| crystal | symmetry | case | theory | remark | result |
|---|---|---|---|---|---|
| FeOF (iron(III) oxyfluoride) | Pmn2$_1$, #31 | neutral Fe vacancy defect, 24-atom cell | r²SCAN | - | total spin moment per cell 2 μ_B; maximum spin magnetic moment on a single atom 3.929 μ_B |
| LiSbTe$_2$ | P$\bar{3}$m1, #164 | (11$\bar{2}$0)-oriented surface, 4.3 Å film | HSE06@PBE | - | ionization potential 4.81 eV |
| NaLiO4 | P2/m | (110) surface, 7.6 Å film | MACE-MPA-0 (machine-learned potential) | - | surface energy 0.18 J/m² |
| In$_2$GaPAs$_2$ | Imm2, #44 | Cd substitutional on In (next to 4 As), 1 in 10 | GGA-PBE | - | energy of substitution 0.79 eV |
| hexagonal close-packed elemental lithium | - | - | DFT-LDA | - | product of resistivity and electron mean free path along the c direction 9.416 10⁻¹⁶ Ω m² |
| TaSbNbVO$_{10}$ | Pm, #6 | - | GGA-PBE | - | formation energy -2.08 eV per atom |
| MgZn$_2$S$_3$ | P3m1, #156 | (11$\bar{2}$0)-oriented surface, 5.8 Å film | DFT-LDA | - | conduction band minimum below the vacuum level 3.22 eV |
| YSc$_2$AlN$_4$ | P2, #3 | neutral Y vacancy defect (site 1 of 2), 32-atom cell | GGA-PBE | - | average outward displacement of the defect's nearest neighbors 0.094 angstrom; displacement d$_{max}$ of the most displaced host atom 0.228 angstrom |
| ZrTa$_3$C$_4$ | Pm$\bar{3}$m, #221 | neutral C vacancy defect (next to 4 Ta and 2 Zr), 32-atom cell, from the pure elements | PET-MAD-S 1.6 (machine-learned potential) | - | defect formation energy 0.95 eV |
| Ta$_3$Ru$_5$B$_2$ | P4/mbm, #127 | Hf substitutional on Ta (8-fold site), 1 in 12 | rev-vdW-DF2 | doubtful: it includes the strain energy of another functional's geometry | energy of substitution -0.41 eV |
| CdInAlO4 | R3m | (11-20) surface, 5.0 Å film | PBE+D3 | doubtful: it includes the strain energy of another functional's geometry | surface energy 1.27 J/m² |
| HfSi (hafnium monosilicide) | - | thin film exposing the (100) face, about 14 Å thick, with Ti for the outermost Hf | GGA-PBE | - | work function 3.10 eV |
| GaAl$_2$P$_2$As | P3m1, #156 | (11$\bar{2}$0)-oriented surface, 5.9 Å film | HSE06@PBE | - | conduction band minimum below the vacuum level 4.88 eV |
| PtAu$_5$ | C2/m, #12 | - | LDA (VWN) | - | average DOS within approximately ±0.2 eV of the Fermi level 0.350 states/eV per atom |
| Si$_5$C$_3$ | P$\bar{4}$3m, #215 | - | GGA-PBEsol | - | ρ 2.934 g/cm³; nearest-neighbor distance averaged over all atoms 1.986 angstrom; lattice parameter a 4.640 angstrom; mean nearest-neighbour (NN) distance of carbon for a coordination number of 4 1.959 angstrom |
| Mg$_2$CaCl$_6$ | C2/m, #12 | 2D form, 2 layers | PET-OMat-S+D3(BJ) (machine-learned potential) | - | cleaving energy 0.21 J/m² |